Relaxed structures from a DFT study of As on P's site at the In core of the 30° Shockley partial in InP (F-43m)

They can include metastable forms and reference structures, such as a clean host or a free molecule. Learned potentials proposed many of the starting structures, and made any amorphous part.

The defect in the dipole's cell (AsIn288P287, charge +3, net moment 1 μB), relaxed in r2SCAN:
576
Lattice="22.3452 -20.4671 0.9988 21.172 20.4671 -0.9253 0 0 16.707" pbc="T T T"
P 13.01 9.773 -0.394
P 27.513 9.786 -0.251
In 15.435 10.62 -0.276
In 29.908 10.646 -0.335
P 15.466 13.19 -0.259
P 17.895 6.387 -0.221
P 25.142 6.377 -0.182
In 20.311 7.227 -0.184
In 27.536 7.239 -0.241
P 20.284 9.782 -0.207
In 22.696 10.629 -0.2
P 22.7 13.184 -0.168
In 17.894 14.033 -0.181
In 25.105 14.037 -0.201
P 22.809 2.966 -0.092
In 17.967 3.835 -0.146
In 25.202 3.827 -0.114
P 17.968 16.598 -0.089
P 25.131 16.59 -0.122
In 20.396 17.467 -0.068
In 15.862 0.44 0.042
P 13.524 -0.481 0.142
P 20.546 -0.431 0.055
In 22.947 0.416 0.051
P 18.299 -3.829 0.209
In 20.704 -2.982 0.18
In 13.55 -3.034 0.293
In 27.986 -3.004 0.265
P 30.524 -7.245 0.404
P 32.967 -3.767 0.402
In 11.178 -6.562 0.481
In 32.942 -6.368 0.498
P 11.228 -4.05 0.492
P 8.74 -7.284 0.62
In 6.349 -3.008 0.734
In 35.418 -3.022 0.804
P 6.39 -0.446 0.868
In 4.058 0.466 0.984
P 35.71 -0.45 1.147
P 42.931 -0.438 1.084
In 40.543 0.434 1.141
P 4.408 2.999 1.238
In 6.862 3.826 1.302
P 6.922 6.383 1.422
In 35.991 3.948 1.466
P 35.982 6.474 1.537
P 9.974 -0.639 1.629
In 33.551 0.678 1.607
In 9.361 7.19 1.622
P 11.894 2.917 1.72
P 33.571 3.159 1.701
In 31.146 7.292 1.719
P 31.138 9.829 1.736
In 11.795 10.645 1.672
P 14.247 6.375 1.771
P 28.76 6.408 1.845
P 16.654 9.784 1.824
In 26.307 10.634 1.845
In 14.304 3.818 1.851
In 28.785 3.865 1.902
P 21.524 6.377 1.912
In 16.669 7.223 1.856
In 23.929 7.228 1.905
P 23.903 9.781 1.886
In 19.075 10.627 1.88
P 19.094 13.188 1.909
P 26.306 13.186 1.873
In 21.51 14.041 1.928
P 19.185 2.975 1.964
P 26.418 2.969 1.981
In 21.591 3.824 1.985
P 21.569 16.6 2.015
In 23.982 17.468 1.992
P 24.192 -0.442 2.14
P 31.393 -0.436 2.131
In 12.245 0.406 2.145
In 19.351 0.427 2.147
In 26.581 0.42 2.124
In 21.949 -16.614 2.233
P 16.953 -0.427 2.191
P 19.53 -17.479 2.273
P 22.009 -14.058 2.326
In 24.429 -13.21 2.337
In 21.999 -6.39 2.344
P 21.931 -3.835 2.273
In 17.104 -2.979 2.302
In 24.339 -2.995 2.289
In 17.226 -13.166 2.381
P 17.208 -10.623 2.418
P 24.448 -10.65 2.372
In 19.621 -9.782 2.371
In 26.87 -9.812 2.422
P 19.588 -7.23 2.358
P 26.862 -7.247 2.395
In 14.755 -6.398 2.444
P 14.711 -3.845 2.408
P 29.249 -3.836 2.38
In 31.675 -3.005 2.445
In 29.283 -6.41 2.474
In 9.963 -3.102 2.474
P 31.727 -10.698 2.569
In 12.377 -9.806 2.56
P 12.359 -7.263 2.605
P 34.162 -7.238 2.612
In 7.534 -6.435 2.715
In 36.596 -6.425 2.819
P 7.561 -3.886 2.772
In 7.823 0.427 2.798
P 36.65 -3.847 2.899
In 39.099 -3.015 2.994
P 2.963 -0.44 3.089
In 0.578 0.436 3.14
P 39.296 -0.45 3.206
In 36.948 0.484 3.265
P 8.136 2.925 3.375
P 37.109 3.022 3.541
In 10.595 3.716 3.748
P 10.586 6.301 3.732
In 34.785 7.287 3.651
In 32.322 3.958 3.81
P 32.367 6.479 3.799
In 13.002 7.199 3.841
P 13.008 9.776 3.78
In 29.925 10.662 3.833
In 27.542 7.254 3.935
P 27.524 9.801 3.925
In 15.431 10.625 3.902
P 15.456 13.197 3.919
P 15.529 2.966 3.975
P 29.993 3.005 3.999
In 17.952 3.816 4.036
P 17.889 6.373 3.957
P 25.149 6.383 3.993
In 20.305 7.222 3.994
P 20.287 9.78 3.969
In 22.699 10.633 3.977
P 22.716 13.192 4.006
In 17.885 14.034 3.996
In 25.125 14.053 3.975
P 22.815 2.97 4.081
In 25.205 3.832 4.061
P 17.943 16.598 4.082
P 25.193 16.613 4.051
In 20.371 17.46 4.107
P 27.786 -0.456 4.238
P 20.591 -0.437 4.222
In 15.664 0.422 4.242
In 22.981 0.421 4.216
In 30.135 0.472 4.193
P 23.13 -17.476 4.32
In 25.556 -16.615 4.331
In 18.359 -16.597 4.373
P 25.628 -14.059 4.43
In 20.814 -13.195 4.42
P 23.212 -7.239 4.44
In 18.381 -6.39 4.449
P 18.319 -3.839 4.383
P 25.572 -3.845 4.394
In 20.719 -2.988 4.355
In 27.987 -3.012 4.443
P 13.224 -0.437 4.37
P 18.397 -14.045 4.46
In 28.055 -13.22 4.501
P 28.088 -10.656 4.522
P 20.818 -10.64 4.458
In 16.007 -9.789 4.519
In 23.235 -9.797 4.457
P 15.977 -7.243 4.515
In 25.63 -6.406 4.472
In 13.478 -2.985 4.474
P 13.603 -10.648 4.614
In 30.515 -9.822 4.638
P 30.524 -7.242 4.582
P 32.973 -3.775 4.58
In 11.115 -6.352 4.667
In 32.946 -6.375 4.678
P 11.059 -3.766 4.685
P 8.736 -7.257 4.794
In 6.437 -3 4.902
In 35.422 -3.017 4.988
P 6.732 -0.441 4.991
In 4.288 0.425 5.125
P 35.693 -0.441 5.331
P 42.86 -0.445 5.265
In 40.481 0.438 5.324
P 4.445 2.979 5.402
In 6.886 3.81 5.459
P 6.933 6.372 5.584
In 35.988 3.943 5.661
P 35.981 6.47 5.732
In 9.365 7.19 5.79
In 11.796 10.647 5.849
In 33.538 0.677 5.865
P 11.844 2.882 5.927
P 33.566 3.16 5.894
P 14.233 6.351 5.949
In 31.141 7.297 5.9
P 31.135 9.833 5.909
In 14.276 3.787 6.038
P 28.756 6.41 6.019
In 16.658 7.211 6.031
P 16.651 9.774 5.995
In 26.305 10.629 6.02
P 19.191 2.974 6.137
In 28.777 3.868 6.085
P 21.526 6.376 6.088
In 23.931 7.226 6.08
P 23.902 9.778 6.062
In 19.072 10.622 6.053
P 19.096 13.184 6.078
P 26.299 13.179 6.055
In 21.512 14.04 6.098
In 23.988 17.476 6.146
P 26.411 2.968 6.157
In 21.597 3.823 6.159
P 21.576 16.6 6.174
P 16.973 -0.437 6.288
P 24.173 -0.446 6.325
P 31.373 -0.445 6.313
In 19.365 0.425 6.281
In 26.557 0.419 6.308
In 21.936 -16.61 6.413
P 19.516 -17.478 6.452
P 22.002 -14.056 6.503
In 24.421 -13.202 6.515
P 24.445 -10.645 6.548
P 19.584 -7.232 6.542
In 21.996 -6.393 6.525
P 14.712 -3.854 6.534
P 21.926 -3.838 6.456
In 17.103 -2.987 6.458
In 24.334 -2.999 6.465
In 17.224 -13.168 6.564
P 17.206 -10.624 6.605
In 19.619 -9.784 6.552
In 26.868 -9.811 6.602
P 26.859 -7.247 6.572
In 14.76 -6.405 6.601
P 29.243 -3.84 6.559
In 31.669 -3.012 6.619
In 12.107 0.399 6.565
P 31.728 -10.698 6.743
In 12.376 -9.811 6.695
P 12.361 -7.27 6.693
In 29.281 -6.413 6.653
P 34.162 -7.237 6.793
In 7.528 -6.449 6.903
In 9.929 -3.101 6.914
In 36.593 -6.414 7.001
P 7.53 -3.905 6.993
P 36.64 -3.836 7.091
In 39.092 -3.012 7.176
P 2.992 -0.428 7.176
In 7.681 0.442 7.224
In 0.6 0.437 7.253
P 39.27 -0.447 7.401
In 36.91 0.478 7.49
P 8.092 2.96 7.576
P 9.933 -0.63 7.739
P 37.102 3.017 7.732
In 34.771 7.316 7.836
In 10.563 3.734 7.943
P 10.576 6.313 7.91
In 32.325 3.956 8.01
P 32.361 6.484 7.978
In 12.999 7.197 8.015
P 13.011 9.771 7.951
In 29.909 10.645 8.009
P 15.558 2.972 8.149
P 17.896 6.386 8.131
In 27.536 7.238 8.117
P 20.285 9.781 8.146
P 27.513 9.785 8.102
In 15.435 10.622 8.073
P 15.466 13.192 8.087
P 29.987 3.015 8.172
In 17.968 3.834 8.207
In 25.202 3.824 8.244
P 25.142 6.375 8.171
In 20.312 7.226 8.17
In 22.697 10.628 8.153
P 22.7 13.184 8.184
In 17.895 14.033 8.167
In 25.105 14.037 8.152
P 17.972 16.597 8.243
P 25.131 16.59 8.229
P 22.808 2.965 8.261
In 20.398 17.467 8.275
P 27.773 -0.453 8.407
P 20.545 -0.432 8.405
In 15.863 0.44 8.395
In 22.946 0.414 8.397
In 30.121 0.484 8.362
P 23.139 -17.477 8.484
In 25.567 -16.618 8.489
In 20.703 -2.983 8.532
P 13.525 -0.481 8.496
In 18.35 -16.601 8.556
P 25.632 -14.062 8.595
P 18.396 -14.05 8.64
In 20.811 -13.198 8.6
P 20.819 -10.644 8.635
In 23.234 -9.801 8.636
P 23.212 -7.244 8.617
In 18.368 -6.383 8.628
In 25.628 -6.409 8.649
P 18.298 -3.829 8.562
P 25.562 -3.849 8.567
In 13.551 -3.034 8.646
In 27.971 -3.008 8.615
In 28.062 -13.233 8.668
P 28.089 -10.666 8.696
In 15.993 -9.778 8.698
P 15.958 -7.228 8.697
P 32.972 -3.772 8.748
P 13.578 -10.609 8.794
In 30.516 -9.829 8.814
P 30.524 -7.248 8.759
In 11.178 -6.562 8.834
P 11.229 -4.05 8.845
In 32.943 -6.37 8.858
P 8.74 -7.285 8.969
In 6.349 -3.009 9.086
In 35.416 -2.972 9.18
P 6.391 -0.447 9.219
In 4.058 0.466 9.333
P 42.935 -0.438 9.423
P 35.626 -0.408 9.546
In 40.547 0.432 9.475
P 4.408 2.998 9.589
In 6.862 3.824 9.655
In 35.961 3.934 9.847
P 6.921 6.38 9.775
P 35.979 6.466 9.899
P 9.974 -0.639 9.983
In 9.361 7.187 9.975
In 11.799 10.634 10.021
P 11.894 2.916 10.073
P 33.547 3.161 10.082
P 14.246 6.375 10.123
In 31.134 7.312 10.073
P 31.133 9.846 10.087
In 14.304 3.818 10.203
P 28.759 6.402 10.2
In 16.669 7.223 10.208
P 16.654 9.784 10.173
P 23.904 9.78 10.24
In 19.074 10.627 10.232
In 26.308 10.634 10.199
P 26.305 13.186 10.227
P 19.186 2.975 10.318
P 26.418 2.968 10.338
In 21.593 3.823 10.34
In 28.792 3.855 10.28
P 21.525 6.376 10.267
In 23.931 7.227 10.26
P 19.094 13.188 10.259
In 21.51 14.041 10.28
In 23.981 17.467 10.343
P 21.568 16.6 10.363
P 16.955 -0.426 10.545
P 24.172 -0.447 10.493
P 31.293 -0.437 10.466
In 12.245 0.406 10.498
In 19.355 0.427 10.501
In 26.555 0.419 10.48
In 33.535 0.681 10.498
P 19.531 -17.481 10.622
In 21.947 -16.616 10.584
P 21.927 -3.838 10.626
In 24.334 -2.999 10.642
P 22.007 -14.061 10.678
In 17.219 -13.17 10.739
In 24.427 -13.213 10.69
P 24.444 -10.655 10.725
In 19.618 -9.784 10.725
P 26.854 -7.255 10.749
P 19.585 -7.233 10.712
In 21.996 -6.393 10.698
P 29.212 -3.852 10.728
In 17.105 -2.978 10.656
In 31.615 -2.979 10.739
P 17.207 -10.625 10.773
In 26.865 -9.819 10.775
In 14.756 -6.396 10.799
In 29.274 -6.421 10.827
P 14.712 -3.843 10.761
In 9.963 -3.102 10.827
P 31.727 -10.702 10.923
In 12.376 -9.801 10.916
P 12.359 -7.259 10.959
P 34.171 -7.254 10.959
In 7.534 -6.436 11.066
P 7.56 -3.887 11.125
In 36.601 -6.425 11.168
P 36.68 -3.852 11.236
In 7.821 0.425 11.152
In 39.126 -3.021 11.337
P 2.966 -0.441 11.438
In 0.581 0.435 11.484
P 39.358 -0.463 11.55
In 37.004 0.431 11.602
P 8.135 2.923 11.729
P 37.119 2.989 11.889
In 34.78 7.295 12.006
In 10.594 3.714 12.101
P 10.585 6.299 12.086
P 13.008 9.771 12.134
In 32.34 4.015 12.177
P 32.352 6.528 12.156
In 13.002 7.195 12.194
In 29.922 10.669 12.189
P 15.529 2.967 12.329
P 17.888 6.374 12.31
P 25.151 6.381 12.348
In 20.305 7.223 12.348
In 27.545 7.252 12.291
P 20.286 9.781 12.323
P 27.524 9.8 12.279
In 15.432 10.619 12.253
In 22.698 10.634 12.33
P 15.462 13.189 12.266
In 17.888 14.03 12.35
In 25.124 14.054 12.329
P 22.816 2.969 12.437
P 30.019 2.991 12.355
In 17.953 3.816 12.389
In 25.208 3.83 12.419
P 22.714 13.194 12.36
P 17.953 16.593 12.436
P 25.189 16.614 12.406
In 20.377 17.457 12.461
P 27.74 -0.459 12.598
P 20.591 -0.437 12.579
In 15.665 0.424 12.595
In 22.98 0.42 12.577
In 30.095 0.434 12.565
P 23.13 -17.477 12.67
In 18.352 -16.603 12.722
In 25.556 -16.618 12.684
P 25.562 -3.851 12.748
P 18.321 -3.837 12.738
In 20.721 -2.988 12.71
P 13.226 -0.435 12.723
P 18.399 -14.05 12.812
P 25.626 -14.062 12.782
In 20.813 -13.198 12.773
P 20.817 -10.642 12.811
In 23.233 -9.8 12.81
P 23.209 -7.243 12.794
In 18.382 -6.388 12.803
In 25.626 -6.41 12.826
In 13.478 -2.984 12.828
In 27.974 -3.009 12.799
In 28.053 -13.225 12.855
P 28.083 -10.662 12.875
In 16.009 -9.785 12.873
P 30.518 -7.255 12.934
P 15.979 -7.239 12.869
As 32.992 -3.758 12.91
P 13.606 -10.64 12.969
In 30.51 -9.832 12.991
In 32.948 -6.419 13.03
In 11.114 -6.35 13.021
P 11.059 -3.763 13.039
P 8.734 -7.252 13.149
In 6.435 -3.002 13.255
In 35.51 -2.995 13.34
P 6.729 -0.442 13.345
In 4.284 0.424 13.48
P 42.886 -0.449 13.618
P 35.807 -0.449 13.701
In 40.514 0.437 13.673
In 33.558 0.667 13.683
P 4.443 2.977 13.757
In 6.885 3.808 13.813
P 6.932 6.37 13.938
In 35.98 3.932 13.99
P 35.986 6.464 14.077
In 9.364 7.188 14.145
P 33.577 3.133 14.215
In 11.798 10.637 14.207
P 11.843 2.882 14.281
P 14.232 6.352 14.305
In 31.133 7.315 14.261
P 31.132 9.848 14.269
In 14.275 3.787 14.392
In 28.793 3.858 14.423
P 21.526 6.377 14.441
P 28.757 6.405 14.375
In 16.657 7.211 14.385
In 23.931 7.226 14.433
P 16.65 9.774 14.35
P 23.902 9.779 14.416
In 19.071 10.622 14.408
In 26.305 10.63 14.374
P 19.094 13.185 14.436
P 26.299 13.179 14.409
P 19.191 2.975 14.491
P 26.419 2.97 14.515
In 21.596 3.824 14.513
In 21.511 14.041 14.454
P 21.573 16.601 14.534
In 23.986 17.476 14.503
P 16.974 -0.436 14.643
P 31.451 -0.391 14.637
In 19.366 0.426 14.638
P 24.172 -0.445 14.69
In 26.556 0.421 14.679
P 19.523 -17.477 14.8
In 21.94 -16.61 14.765
P 21.929 -3.837 14.813
In 17.104 -2.985 14.812
In 24.337 -2.998 14.823
P 22.005 -14.055 14.856
In 17.225 -13.169 14.912
In 24.423 -13.201 14.868
P 24.446 -10.644 14.902
In 19.62 -9.783 14.906
P 19.585 -7.231 14.896
P 26.863 -7.244 14.925
In 21.997 -6.392 14.879
P 14.712 -3.852 14.887
P 29.242 -3.832 14.912
In 12.106 0.399 14.918
P 17.209 -10.624 14.957
In 12.376 -9.807 15.048
In 26.869 -9.808 14.955
P 12.362 -7.266 15.047
In 14.761 -6.403 14.955
In 29.286 -6.405 15.003
In 31.649 -2.944 14.988
P 31.728 -10.702 15.097
P 34.168 -7.251 15.152
In 7.528 -6.449 15.259
P 7.529 -3.905 15.347
In 9.928 -3.1 15.268
In 36.601 -6.433 15.35
P 36.676 -3.859 15.446
In 39.117 -3.014 15.536
P 2.993 -0.429 15.535
In 0.6 0.436 15.617
In 7.679 0.442 15.578
P 39.32 -0.451 15.756
In 36.971 0.488 15.809
P 8.091 2.959 15.93
P 9.932 -0.629 16.093
P 37.117 3.023 16.068
In 34.776 7.316 16.173
In 10.562 3.734 16.298
In 32.344 3.948 16.307
P 10.576 6.313 16.265
P 32.368 6.478 16.323
In 12.999 7.198 16.372
P 15.558 2.972 16.502
P 30.004 3.017 16.526
In 30.172 0.483 16.688
P 23.139 -17.477 16.84
In 25.567 -16.618 16.844
P 27.815 -0.447 16.764
In 18.363 -16.597 16.904
P 25.632 -14.061 16.949
P 25.574 -3.842 16.926
P 18.403 -14.046 16.99
In 20.817 -13.195 16.952
In 28.063 -13.232 17.022
P 28.09 -10.664 17.049
P 20.823 -10.641 16.989
In 15.994 -9.777 17.049
In 23.238 -9.796 16.99
P 15.959 -7.228 17.05
P 23.218 -7.239 16.971
In 18.369 -6.382 16.981
In 25.634 -6.403 17.001
P 13.58 -10.609 17.144
In 30.516 -9.826 17.166
